Calculated properties

With DD-RSH-CAM, we obtain for rhenium on the aluminum site (Re_Al) in GaAl₇N₈ in Cm (an ordered alloy, on the 4b site with 4 N neighbours at a mean 1.89 Å) a closest rhenium–nitrogen distance, charge state -2 of 1.77 Å and a Δr(Re) from the lattice site, q = -2 of 0.62 Å.